Computed values

Crystal & Space group & Case & Functional & Remark & ⁶⁹Ga isotropic hyperfine coupling [MHz] & b(⁶⁹Ga) (axial hf term, A∥ = a + 2b) [MHz] \\
\hline
wurtzite GaN & P63mc & vacancy of Ga, charge -2, spin 1/2, about Cs symmetry, nucleus: Ga with 4 N at 1.92 to 1.95 Å, 1.93 Å from the atom with the most spin & r²SCAN on HSE06 geometries & the isotropic part lacks core polarization; in a test radical the isotropic part was over 25% off the all-electron value & -98.0 & 3.04 \\
InGaZnO4 & P2/m & Li on Zn's site, Ga and Zn ordered in rows, charge +1, spin 1, about C1 symmetry, nucleus: Ga with 4 O at 1.84 to 1.87 Å, 2.66 Å from the atom with the most spin & PBEsol on HSE06 geometries & the isotropic part lacks core polarization & -12.3 & -0.10 \\
β-Ga$_{2}$O$_{3}$ & C2/m, no. 12 & N interstitial (N$_{\mathrm{i}}$), charge 0, spin 1/2, about C1 symmetry, nucleus: Ga with 3 O at 1.82 to 1.84 Å and 1 N at 1.89 Å, 1.89 Å from the atom with the most spin & HSE06 & the isotropic part lacks core polarization & -71.7 & 5.24 \\
zinc-blende AsGa & F-43m, no. 216 & O incorporated on the As sublattice (O$_{\mathrm{As}}$), charge 0, spin 1/2, about C3v symmetry, nucleus: Ga with 4 As at 2.45 to 2.46 Å, 4.05 Å from the atom with the most spin, mean of 3 alike & HSE06 & this charge is never the stable one; the isotropic part lacks core polarization & 125 & 5.68 \\
zinc-blende GaP & F-43m, no. 216 & native Ga interstitial (Ga$_{\mathrm{i}}$), charge 0, spin 1/2, about Cs symmetry, nucleus: Ga with 3 P at 2.38 to 2.62 Å and 4 Ga at 2.67 to 2.76 Å, part of the defect, 2.67 Å from the atom with the most spin & r²SCAN on HSE06 geometries & this charge is never the stable one; the state is in doubt; the isotropic part lacks core polarization; in a test radical the isotropic part was over 25% off the all-electron value & 29.1 & 17.3 \\